Crystal	Symmetry	Method	Result
orthorhombic Tm$_{3}$Cu$_{4}$Si$_{4}$	Immm	r2SCAN meta-GGA	electron occupation of the 5d subshell per thulium atom 2.4; centre of gravity of the occupied Tm 5d states with respect to the Fermi energy -2.95 eV; electron occupation of the 3d subshell per copper atom 9.7; centre of gravity of the occupied Cu 3d states with respect to the Fermi energy -3.59 eV; electron occupation of the 3p subshell per silicon atom 3.3; centre of gravity of the occupied Si 3p states with respect to the Fermi energy -3.13 eV
cubic ScZrCoCu	F$\bar{4}$3m	r2SCAN meta-GGA	electron occupation of the 3d subshell per copper atom 9.6; centre of gravity of the occupied Cu 3d states with respect to the Fermi energy -3.43 eV
NiTiTe2	Pmna	r2SCAN+rVV10	electron occupation of the 3d subshell per nickel atom 8.9; centre of gravity of the occupied Ni 3d states with respect to the Fermi energy -2.10 eV; electron occupation of the 3d subshell per titanium atom 2.9; centre of gravity of the occupied Ti 3d states with respect to the Fermi energy -2.16 eV; electron occupation of the 5s subshell per tellurium atom 1.8; centre of gravity of the occupied Te 5s states with respect to the Fermi energy -11.67 eV
triclinic Ba$_{4}$Pd$_{3}$O$_{9}$	P1	r2SCAN meta-GGA	electron occupation of the 5p subshell per barium atom 5.9; normalized first moment of the occupied Ba 5p projected density of states about the VBM -11.36 eV; electron occupation of the 4d subshell per palladium atom 8.1; normalized first moment of the occupied Pd 4d projected density of states about the VBM -3.30 eV; electron occupation of the 2p subshell per oxygen atom 5.1; normalized first moment of the occupied O 2p projected density of states about the VBM -2.72 eV
K3Bi5(PO4)6	C2/c	r2SCAN meta-GGA	electron occupation of the 3p subshell per potassium atom 6.0; normalized first moment of the occupied K 3p projected density of states about the VBM -11.59 eV; electron occupation of the 6s subshell per bismuth atom 1.9; normalized first moment of the occupied Bi 6s projected density of states about the VBM -7.83 eV; electron occupation of the 6p subshell per bismuth atom 1.2; normalized first moment of the occupied Bi 6p projected density of states about the VBM -4.38 eV
monoclinic C$_{11}$H$_{13}$N$_{3}$O$_{3}$	P2$_{1}$	r2SCAN+rVV10	electron occupation of the 2p subshell per nitrogen atom 3.4; normalized first moment of the occupied N 2p projected density of states about the VBM -3.73 eV
CaSnS2F	P4/nmm	r2SCAN+rVV10	electron occupation of the 5s subshell per tin atom 1.5; centre of gravity of the occupied Sn 5s states with respect to the Fermi energy -6.91 eV; electron occupation of the 5p subshell per tin atom 1.4; centre of gravity of the occupied Sn 5p states with respect to the Fermi energy -3.79 eV; electron occupation of the 3p subshell per sulfur atom 4.8; centre of gravity of the occupied S 3p states with respect to the Fermi energy -2.84 eV
monoclinic AgAu$_{3}$InGa	P2$_{1}$/m	r2SCAN meta-GGA	electron occupation of the 4d subshell per silver atom 9.8; centre of gravity of the occupied Ag 4d states with respect to the Fermi energy -5.19 eV; electron occupation of the 5d subshell per gold atom 9.7; centre of gravity of the occupied Au 5d states with respect to the Fermi energy -4.83 eV; electron occupation of the 5s subshell per indium atom 1.4; centre of gravity of the occupied In 5s states with respect to the Fermi energy -5.82 eV
monoclinic Y$_{4}$Co$_{2}$In$_{5}$	P2/m	r2SCAN meta-GGA	electron occupation of the 4d subshell per yttrium atom 2.2; centre of gravity of the occupied Y 4d states with respect to the Fermi energy -1.96 eV; electron occupation of the 3d subshell per cobalt atom 7.8; centre of gravity of the occupied Co 3d states with respect to the Fermi energy -2.00 eV; electron occupation of the 5s subshell per indium atom 1.1; centre of gravity of the occupied In 5s states with respect to the Fermi energy -5.59 eV
LaMnNiGe2	I-4m2	r2SCAN meta-GGA	electron occupation of the 5d subshell per lanthanum atom 2.3; centre of gravity of the occupied La 5d states with respect to the Fermi energy -2.63 eV; electron occupation of the 4f subshell per lanthanum atom 0.2; centre of gravity of the occupied La 4f states with respect to the Fermi energy -1.89 eV; electron occupation of the 3d subshell per manganese atom 5.6; centre of gravity of the occupied Mn 3d states with respect to the Fermi energy -3.13 eV
monoclinic KFePd$_{3}$O$_{8}$	Cm	r2SCAN meta-GGA	electron occupation of the 3p subshell per potassium atom 6.0; normalized first moment of the occupied K 3p projected density of states about the VBM -12.97 eV; electron occupation of the 3d subshell per iron atom 5.7; normalized first moment of the occupied Fe 3d projected density of states about the VBM -4.34 eV; electron occupation of the 4d subshell per palladium atom 7.9; normalized first moment of the occupied Pd 4d projected density of states about the VBM -4.43 eV
monoclinic CaCo(AsO$_{4}$)F	C2/c	r2SCAN+U	electron occupation of the 2p subshell per oxygen atom 5.1; normalized first moment of the occupied O 2p projected density of states about the VBM -3.16 eV; electron occupation of the 2p subshell per fluorine atom 5.7; normalized first moment of the occupied F 2p projected density of states about the VBM -4.54 eV
tetragonal La$_{5}$Mg$_{4}$Ga$_{4}$	I4/m	r2SCAN meta-GGA	electron occupation of the 4p subshell per gallium atom 2.7; centre of gravity of the occupied Ga 4p states with respect to the Fermi energy -1.47 eV
trigonal MnGeTeO$_{6}$	P312	r2SCAN+U	electron occupation of the 3d subshell per manganese atom 5.1; normalized first moment of the occupied Mn 3d projected density of states about the VBM -1.88 eV; electron occupation of the 4s subshell per germanium atom 0.6; normalized first moment of the occupied Ge 4s projected density of states about the VBM -8.42 eV; electron occupation of the 4p subshell per germanium atom 0.9; normalized first moment of the occupied Ge 4p projected density of states about the VBM -5.43 eV
monoclinic KCrSnO$_{4}$	Pm	r2SCAN+U	electron occupation of the 3p subshell per potassium atom 6.0; normalized first moment of the occupied K 3p projected density of states about the VBM -12.54 eV; electron occupation of the 3d subshell per chromium atom 4.1; normalized first moment of the occupied Cr 3d projected density of states about the VBM -1.78 eV; electron occupation of the 5s subshell per tin atom 0.7; normalized first moment of the occupied Sn 5s projected density of states about the VBM -6.54 eV
tetragonal Ca$_{2}$Rh$_{5}$ZnSi$_{2}$	P4/mbm	r2SCAN meta-GGA	electron occupation of the 4d subshell per rhodium atom 8.6; centre of gravity of the occupied Rh 4d states with respect to the Fermi energy -2.57 eV; electron occupation of the 3d subshell per zinc atom 10; centre of gravity of the occupied Zn 3d states with respect to the Fermi energy -6.84 eV; electron occupation of the 3p subshell per silicon atom 2.8; centre of gravity of the occupied Si 3p states with respect to the Fermi energy -4.22 eV
trigonal TiNb$_{3}$C$_{2}$As$_{2}$	P3m1	r2SCAN meta-GGA	electron occupation of the 3d subshell per titanium atom 2.8; centre of gravity of the occupied Ti 3d states with respect to the Fermi energy -2.86 eV; electron occupation of the 4d subshell per niobium atom 4.1; centre of gravity of the occupied Nb 4d states with respect to the Fermi energy -3.69 eV; electron occupation of the 2p subshell per carbon atom 3.2; centre of gravity of the occupied C 2p states with respect to the Fermi energy -4.40 eV
monoclinic CsRbAgBi	P2$_{1}$/m	r2SCAN+rVV10	electron occupation of the 5p subshell per cesium atom 6.0; normalized first moment of the occupied Cs 5p projected density of states about the VBM -9.63 eV; electron occupation of the 4p subshell per rubidium atom 6.0; normalized first moment of the occupied Rb 4p projected density of states about the VBM -12.03 eV; electron occupation of the 4d subshell per silver atom 9.9; normalized first moment of the occupied Ag 4d projected density of states about the VBM -3.85 eV
monoclinic Fe$_{4}$AlGe	C2/m	r2SCAN meta-GGA	electron occupation of the 3d subshell per iron atom 6.8; centre of gravity of the occupied Fe 3d states with respect to the Fermi energy -2.73 eV; electron occupation of the 3p subshell per aluminum atom 2.6; centre of gravity of the occupied Al 3p states with respect to the Fermi energy -4.38 eV; electron occupation of the 4s subshell per germanium atom 1.4; centre of gravity of the occupied Ge 4s states with respect to the Fermi energy -10.03 eV
Fe5Si	C2/m	r2SCAN meta-GGA	electron occupation of the 3d subshell per iron atom 6.8; centre of gravity of the occupied Fe 3d states with respect to the Fermi energy -2.58 eV; electron occupation of the 3p subshell per silicon atom 3.2; centre of gravity of the occupied Si 3p states with respect to the Fermi energy -4.70 eV
TiVMnCo	P4mm	r2SCAN meta-GGA	electron occupation of the 3d subshell per titanium atom 3.0; centre of gravity of the occupied Ti 3d states with respect to the Fermi energy -2.19 eV; electron occupation of the 3d subshell per vanadium atom 3.9; centre of gravity of the occupied V 3d states with respect to the Fermi energy -2.25 eV; electron occupation of the 3d subshell per manganese atom 6.0; centre of gravity of the occupied Mn 3d states with respect to the Fermi energy -1.89 eV
monoclinic BiCuSnSe$_{3}$	P2$_{1}$/m	r2SCAN+rVV10	electron occupation of the 6s subshell per bismuth atom 2.0; normalized first moment of the occupied Bi 6s projected density of states about the VBM -10.76 eV; electron occupation of the 6p subshell per bismuth atom 2.3; electron occupation of the 3d subshell per copper atom 9.8; normalized first moment of the occupied Cu 3d projected density of states about the VBM -2.25 eV; electron occupation of the 5s subshell per tin atom 1.9
monoclinic RbZn(SO$_{4}$)Cl	P2$_{1}$/c	r2SCAN meta-GGA	electron occupation of the 3p subshell per chlorine atom 5.7; normalized first moment of the occupied Cl 3p projected density of states about the VBM -0.76 eV; electron occupation of the 2p subshell per oxygen atom 5.0; normalized first moment of the occupied O 2p projected density of states about the VBM -2.76 eV
monoclinic Pd$_{5}$RhTe$_{12}$	C2/m	r2SCAN+rVV10	electron occupation of the 4d subshell per palladium atom 9.1; centre of gravity of the occupied Pd 4d states with respect to the Fermi energy -3.96 eV; electron occupation of the 4d subshell per rhodium atom 8.3; centre of gravity of the occupied Rh 4d states with respect to the Fermi energy -2.77 eV; electron occupation of the 5s subshell per tellurium atom 1.9; centre of gravity of the occupied Te 5s states with respect to the Fermi energy -11.62 eV